{"compound": "orthorhombic PbVS3", "space_group": "Cmc21, no. 36", "system": "FM ordering", "method": "HSE06", "net magnetization [μ_B/atom]": 0.20}
{"compound": "NaLaIn2I6", "space_group": "R3", "system": "-4.5% uniaxial strain along [0001], other dimensions held", "method": "SCAN", "remark": "doubtful", "electron effective mass m* [m₀]": 5.82}
{"compound": "rhombohedral GaBPAs", "space_group": "R3m, no. 160", "method": "PET-MAD-S 1.6 (machine-learned potential)", "B0 [GPa]": 104}
{"compound": "orthorhombic SrNiO2", "space_group": "Cmcm, no. 63", "system": "in the unit cell of SrZnO2", "method": "HSE06", "remark": "doubtful", "computed band gap [eV]": 1.37}
{"compound": "tetragonal CHN", "space_group": "I4mm, no. 107", "system": "P = 0.5 GPa", "method": "vdW-DF-cx", "minimum optical phonon frequency ω_min at the Γ point (imaginary modes negative) [1/cm]": 249.0}
{"compound": "trigonal Sn3Ta2SSe9", "space_group": "P3m1, no. 156", "method": "r2SCAN+rVV10", "cell volume per atom [Å3/atom]": 24.4}
{"compound": "Ba2CoAgN", "space_group": "P4/mmm", "method": "MACE-MPA-0 (machine-learned potential)", "c44 [GPa]": 10.57, "VRH Poisson's ratio": 0.321, "vL (polycrystal) [km s⁻¹]": 3.279, "transverse sound velocity vt of the polycrystalline aggregate [km s⁻¹]": 1.685, "Debye temperature (elastic) [K]": 192.4}
{"compound": "tetragonal Ca3PClBr2", "space_group": "P4/mmm, no. 123", "system": "in the unit cell of Ca3AsClBr2", "method": "SCAN", "electron effective mass m* [m₀]": 0.44}
{"compound": "orthorhombic TiGa2", "space_group": "Cmmm, no. 65", "system": "+2.4% uniaxial deformation along [010], cell otherwise fixed", "method": "AM05", "density of states N(E) averaged over approximately EF ± 0.2 eV [states/eV per atom]": 0.437}
{"compound": "Zr2Pt2Te3Se5", "space_group": "Pm", "system": "+1.6% uniaxial strain along [010]", "method": "r2SCAN+rVV10", "density of states N(E) averaged over approximately EF ± 0.4 eV [states/eV per atom]": 0.189, "E(ε) − E(0) [meV per atom]": 2.102, "longitudinal stress in uniaxial tension (+) or compression (−) [GPa]": 1.633}
{"compound": "CuPd4In", "space_group": "Cmmm", "method": "r2SCAN+rVV10", "density of states N(E) averaged over approximately EF ± 0.2 eV [states/eV per atom]": 0.362}
{"compound": "RbSc2TlSe4", "space_group": "P-6m2", "system": "on the lattice of RbY2TlSe4", "method": "rSCAN", "computed Eg (direct) [eV]": 1.882}